First-principles data

[DFT (PBEsol)] monoclinic CdZn3O4 (Cm), (010) face, d_slab = 8.3 Å: mean distance to the closest neighbouring atom = 1.951 angstrom, distance between the top and bottom atomic planes of the slab = 7.026 angstrom, minimum distance between any two atoms = 1.861 angstrom
[DFT (PBEsol)] ZrSnS4, (110)-oriented film, approx. thickness: 8 Å, orientation: {100} (parent cubic basis): IP = 6.19 eV